## LaPrPt10 [Immm]
r2SCAN results
net moment: 0.17 μB per atom